Simulation summary

Y4HfRh5 (space group P4/mmm, #123)
functional: MACE-MPA-0 (machine-learned potential)
incompressibility: 114 GPa

In2Au2Sn (space group P-3m1, #164)
functional: PBEsol
incompressibility: 70 GPa

ScHf4Rh5 (space group P4/mmm, #123)
functional: PBEsol
incompressibility: 179 GPa

Ta4NbMo2 (space group Cmmm)
functional: PBEsol
incompressibility: 217 GPa

LiAgAlGaS4 (space group I-4, #82)
functional: r2SCAN
incompressibility: 57 GPa

Ti3RhCo5Ir3 (space group P2/m, #10)
functional: PET-OMat-S (machine-learned potential)
incompressibility: 215 GPa

Sr3AlO (space group Pm-3m)
functional: HSE06
incompressibility: 42 GPa

Fe4Cu2Al3Ga3 (space group I4/mmm)
functional: SevenNet-0 (machine-learned potential)
remark: doubtful: it relaxed to a cell whose proportions differ from the given one's by over 8%
incompressibility: 117 GPa